Simulation summary

| Crystal | Symmetry | System | Method | Remark | Result |
|---|---|---|---|---|---|
| m-ZrO2 | - | W atom occupying a Zr lattice site (WZr), charge 0, spin 1, about C1 symmetry, nucleus: Zr with 7 O at 2.05 to 2.28 Å, 3.44 Å from the atom with the most spin | PBEsol on HSE06 geometries | not checked against measurements | quadrupole interaction constant eQV_zz/h for zirconium-91 -20.6 MHz |
| HfZrO4 | #7 | Y atom occupying a Hf lattice site (YHf), polar orthorhombic phase, Hf and Zr in alternate (001) planes, charge 0, spin 1/2, about C1 symmetry, nucleus: Zr with 7 O at 2.05 to 2.23 Å, 3.16 Å from the atom with the most spin | hybrid DFT (HSE06) | a lower, rearranged state exists; the defect's images may have set the spin's place | quadrupole interaction constant eQV_zz/h for zirconium-91 17.4 MHz; η 0.54; spin-up minus spin-down electron count in the atom's Voronoi cell -0.006 electrons; PAW-sphere s spin population of the atom -0.001 electrons; d-projected spin magnetization within the atom's PAW sphere -0.005 electrons |
| ZrSiO4 | I41/amd | Al on Si's site next to a vacancy of O, charge +2, spin 1/2, about C1 symmetry, nucleus: Zr with 8 O at 2.13 to 2.32 Å, 4.73 Å from the atom with the most spin | hybrid DFT (HSE06) | - | quadrupole interaction constant eQV_zz/h for zirconium-91 -23.5 MHz; η 0.16; spin-up minus spin-down electron count in the atom's Voronoi cell 0.001 electrons; d-projected spin magnetization within the atom's PAW sphere 0.001 electrons |